Calculated properties

Crystal  Functional  Remark  Substitution energy of Ta for Mo relative to bulk Ta and bulk Mo [eV]
Ta_Mo defect 4.1 Å beneath the Si-terminated (110) surface of Mo3Si  BEEF-vdW on rescaled rev-vdW-DF2 geometries  the same calculation in rev-vdW-DF2 missed its lab check on pure metals  -0.15